First-principles data

Within DFT-r2SCAN, O interstitial migration in C54 titanium disilicide (Fddd, No. 70) (path: the lowest for long-range travel along one line) (remark: a rival form or path lies close; not checked against measurements) is found to have a migration volume ΔV$_{m}$ = ∂E$_{m}$/∂P of 2.3 Å3, a slope of migration energy vs. tensile biaxial strain in the (001) plane of -123 meV/% and a strain sensitivity of the diffusion (migration) barrier, ∂E$_{m}$/∂ε, uniaxial stress along [100], tension positive of -22 meV/%.
Within r2SCAN+rVV10, one Ag atom on free-standing intact monolayer h-BN under 6% biaxial tension (where it lands) is found to have a Q$_{B}$(Ag) of 0.01 e, a Hirshfeld moment on Ag of 0.82 μB, a N↑ − N↓ of 1 μB and a closest Ag–B distance of 2.56 Å.
Within DFT-r2SCAN, an O atom (bonded to 4 In; 3.57 Å from the defect) at interstitial H (charge -1; as H on metal; nearest metals In at 1.9 Å, In at 2.0 Å, In at 2.9 Å, In at 3.0 Å and In at 3.2 Å) in In$_{2}$O$_{3}$ in the amorphous state (remark: not checked against measurements; a learned potential made the glass; usually not the lowest form at this charge; without the cell's charged background, about 0.2 eV higher per unit of positive charge; with the core hole its sign may differ) is found to have an initial-state chemical shift of the O 1s binding energy from its mean in the defect-free film of 0.15 eV and an O 1s binding energy shift in the initial-state approximation, relative to the same atom without the defect of -0.10 eV.
the reaction cyclo[C(CH2CH3)(Si)CHCHCHCH]* → (EtCp)* + Si* on Ni-terminated δ-Ni2Si(100) (axes b < a < c) was studied in r2SCAN+rVV10//rev-vdW-DF2 (remark: not checked against measurements; the surface itself rearranges), where its reaction energy relative to isolated adsorbed species, without coadsorbate interactions equals 0.25 eV.
Within harmonic transition-state theory on RPBE//rev-vdW-DF2, CF$_{3}$CO* → CCF$_{3}$* + O* on Ir(111) is found to have a log10(k$_{f}$/s⁻¹) at 200 °C of -3.9, a log10(k$_{f}$/s⁻¹) at 300 °C of -0.9, a log10(k$_{f}$/s⁻¹) at 400 °C of 1.1 and a log10 of the reverse rate constant in s⁻¹ at 300 °C, per site at unit coverages of -3.2.
Li replacing Y in C-type yttrium oxide (on the 8a site with 6 O neighbours at a mean 2.28 Å, with the pure elements as reservoirs) was studied in r2SCAN with HSE06 band edges (remark: not checked against measurements), where its formation energy with the Fermi level at midgap equals 6.52 eV and its energetically most favorable charge state, Fermi level halfway between VBM and CBM equals -2 e.
a free pair of neutral carbon and indium atoms (lowest electronic state found, head-on collision, by centre-of-mass energy) was studied in scalar-relativistic Hartree-Fock (remark: not checked against measurements), where its r$_{min}$ at 1000 eV equals 0.4222 Å and its r$_{min}$ at 3000 eV equals 0.2696 Å.
a vacuum-separated HfO$_{2}$ (010) slab containing 6 cation planes and constructed from the non-centrosymmetric orthorhombic structure (space group Pca2_1) (polar axis c, with 1 × (O replaced by NH) on each face per 26 Å² cell) was studied in one-shot HSE06 on r2SCAN+rVV10 orbitals and geometries (remark: not checked against measurements; sensitive to the arrangement of H; the k-mesh can miss a band edge), where its ionisation potential averaged over the two faces equals 6.36 eV, its electron affinity averaged over both surfaces equals 2.05 eV and its computed band gap E$_{g}$ (counting any surface states) equals 4.30 eV.
gaseous GeO(OH)2⁻ (doublet, anion of: dihydroxooxogermanium) was studied in ωB97X-D3(BJ), where its stockholder (Hirshfeld) charge on Ge equals 0.20 e, its Hirshfeld charge of the monatomic O ligand on the Ge center equals -0.60 e, its q$_{min}$ (Hirshfeld, one OH ligand) equals -0.30 e, its max. Hirshfeld charge per OH ligand equals -0.29 e, its unpaired spin population on germanium from Hirshfeld analysis equals 0.56 and its Hirshfeld spin density on the terminal O of the central Ge atom equals 0.26.
Within B2GP-PLYP-D3(BJ)//ωB97X-D3(BJ), gaseous NMe (name: methylnitrogen) (remark: not checked against measurements) is found to have a vertical ionization energy of 11.10 eV and an adiabatic IE with rearrangement upon ionization of 7.61 eV.
Within BEEF-vdW on rev-vdW-DF2 geometries, an ordered monolayer of the carboxylic acid C5H10O2 (R-COOH → RCOO* + ½ H2, R = butyl) on adsorbate-free Ta(110) surface (3.72 molecules per nm², 2 per cell) (remark: not checked against measurements) is found to have a work function of the surface without the monolayer of 5.01 eV.
Within transition-state theory with Eckart tunneling on CCSD(T)//ωB97X-D3(BJ), the gas-phase abstraction SiH3CH3 + OH → SiH3CH2 + H2O (remark: this method's rates of abstraction were about tenfold off measurements) is found to have a log10(k$_{∞}$/cm³ molecule⁻¹ s⁻¹) at 100 °C of -13.2, a log10(k$_{∞}$/cm³ molecule⁻¹ s⁻¹) at 200 °C of -12.9, a log10(k$_{∞}$/cm³ molecule⁻¹ s⁻¹) at 300 °C of -12.6 and a log10(k$_{∞}$/cm³ molecule⁻¹ s⁻¹) at 400 °C of -12.4.